DFT results

[r2SCAN] La₃Au₂Zn₄ (C2/m, No. 12): Bader volume averaged over La sites = 22.8 Å^3, Bader volume averaged over Au sites = 28.8 Å^3, Bader volume averaged over Zn sites = 20.4 Å^3
[r2SCAN] Ca₆MgGa₅ (Cmmm, No. 65): R(450 nm) = 58 %, R(550 nm) = 53 %, R(633 nm) = 60 %, R(650 nm) = 60 %
[r2SCAN] Ca₄AuIn (C2/c, No. 15): average QTAIM charge of Ca = 1.25 e, average QTAIM charge of Au = -2.22 e, average QTAIM charge of In = -2.78 e
[r2SCAN] TaRhB₂ (Pnma, No. 62): density of states at the Fermi level = 0.46 per eV per atom
[r2SCAN] Y₆Al₂C (Fm3̄m, No. 225): interband contribution to ε2 at 0.5 eV = 22, interband contribution to ε2 at 0.75 eV = 41, interband contribution to ε2 at 1 eV = 17, interband contribution to ε2 at 1.25 eV = 30, interband contribution to ε2 at 1.5 eV = 20, interband contribution to ε2 at 2 eV = 15
[r2SCAN] Rh3IrZn2 (P4/mmm): bulk modulus = 224 GPa
[r2SCAN] Ba₂CuZn (Amm2, No. 38): width of the hyperbolic frequency range = 0.00 eV, average interband ε₂ between 800 and 2500 nm = 37
[r²SCAN+rVV10] Ba2SbO2SI (P21/m): atomic volume = 26.8 A^3/atom